| crystal | space group | system | method | average nearest-neighbor distance ⟨dNN⟩ [Å] | mean distance between the Ge site and its first-shell neighbors [Å] |
|---|---|---|---|---|---|
| Ge₂C₃ | R3m | keeping the Si₂C₃ lattice | GGA-PBEsol | 1.738 | 1.839 |